Q: What does r2SCAN meta-GGA give for GaN (space group P6_3mc, no. 186) (wurtzite structure, in uniaxial strain normal to (10-10), lateral lattice held)?
A: The Ga-N bond length (most elongated bond of this type) under a tensile strain of 0% is 1.949 Å, the Ga-N bond length (most elongated bond of this type) under a tensile strain of 1.2% is 1.960 Å, the Ga-N bond length (most elongated bond of this type) under a tensile strain of 3% is 1.979 Å, the Ga-N bond length (most elongated bond of this type) under a tensile strain of 6% is 2.017 Å, the Ga-N bond length (most elongated bond of this type) under a tensile strain of 9% is 2.060 Å and the Ga-N bond length (most elongated bond of this type) under a tensile strain of 12% is 2.114 Å.